- NiGe64 (space group R-3m): DFT (r2SCAN) average partial charge on nickel by Bader partitioning -0.06 e, average partial charge on germanium by Bader partitioning 0.00 e
- Mn$_{2}$NaCsBr$_{6}$ (space group C2/c): r2SCAN+U+rVV10 average partial charge on cesium by Bader partitioning 0.85 e, average partial charge on sodium by Bader partitioning 0.88 e, average partial charge on manganese by Bader partitioning 1.32 e, average partial charge on bromine by Bader partitioning -0.73 e
- Ta3Zn2N (space group P4132): DFT (r2SCAN) average partial charge on tantalum by Bader partitioning 0.90 e, average partial charge on zinc by Bader partitioning -0.43 e, average partial charge on nitrogen by Bader partitioning -1.84 e
- YBa$_{2}$O$_{4}$ (space group I4/mmm): DFT (r2SCAN) average partial charge on barium by Bader partitioning 1.55 e, average partial charge on yttrium by Bader partitioning 2.15 e, average partial charge on oxygen by Bader partitioning -1.32 e
- Ni$_{2}$KP$_{2}$ (space group C2/m): DFT (r2SCAN) average partial charge on potassium by Bader partitioning 0.80 e, average partial charge on nickel by Bader partitioning 0.09 e, average partial charge on phosphorus by Bader partitioning -0.49 e
- ordered MnAs$_{0.25}$P$_{0.75}$ (space group Pmm2): DFT (r2SCAN) average partial charge on manganese by Bader partitioning 0.92 e, average partial charge on arsenic by Bader partitioning -0.73 e, average partial charge on phosphorus by Bader partitioning -0.98 e
- CuCs$_{3}$Cl$_{5}$ (space group I422): r2SCAN+U+rVV10 average partial charge on cesium by Bader partitioning 0.87 e, average partial charge on copper by Bader partitioning 0.99 e, average partial charge on chlorine by Bader partitioning -0.72 e
- Mn$_{3}$CaP$_{2}$ (space group C2/m): DFT (r2SCAN) average partial charge on calcium by Bader partitioning 1.43 e, average partial charge on manganese by Bader partitioning 0.53 e, average partial charge on phosphorus by Bader partitioning -1.51 e
- RhNiNb$_{2}$ (space group P4/mmm): DFT (r2SCAN) average partial charge on niobium by Bader partitioning 0.90 e, average partial charge on nickel by Bader partitioning -0.65 e, average partial charge on rhodium by Bader partitioning -1.15 e
- NbCs$_{2}$SBr$_{5}$ (space group I4mm): r2SCAN+rVV10 average partial charge on cesium by Bader partitioning 0.85 e, average partial charge on niobium by Bader partitioning 2.10 e, average partial charge on sulfur by Bader partitioning -0.74 e, average partial charge on bromine by Bader partitioning -0.61 e
- CaSr$_{5}$O$_{6}$ (space group C2/m): DFT (r2SCAN) average partial charge on strontium by Bader partitioning 1.53 e, average partial charge on calcium by Bader partitioning 1.55 e, average partial charge on oxygen by Bader partitioning -1.53 e
- Au$_{2}$P$_{7}$ (space group C2/m): DFT (r2SCAN) average partial charge on gold by Bader partitioning -0.11 e, average partial charge on phosphorus by Bader partitioning 0.03 e
- Ga$_{5}$Ni$_{3}$Hf$_{2}$ (space group Cmc2$_{1}$): DFT (r2SCAN) average partial charge on hafnium by Bader partitioning 1.60 e, average partial charge on nickel by Bader partitioning -0.89 e, average partial charge on gallium by Bader partitioning -0.11 e
- CuRb$_{6}$Si$_{2}$O$_{8}$ (space group P-1): r2SCAN+U average partial charge on rubidium by Bader partitioning 0.85 e, average partial charge on copper by Bader partitioning 1.04 e, average partial charge on silicon by Bader partitioning 3.27 e, average partial charge on oxygen by Bader partitioning -1.58 e
- Cr$_{2}$BiAcO$_{6}$ (space group R3): r2SCAN+U average partial charge on bismuth by Bader partitioning 1.91 e, average partial charge on chromium by Bader partitioning 1.86 e, average partial charge on actinium by Bader partitioning 2.29 e, average partial charge on oxygen by Bader partitioning -1.32 e
- Ni$_{12}$CrGe$_{3}$ (space group P4/mmm): DFT (r2SCAN) average partial charge on chromium by Bader partitioning 0.87 e, average partial charge on nickel by Bader partitioning -0.12 e, average partial charge on germanium by Bader partitioning 0.21 e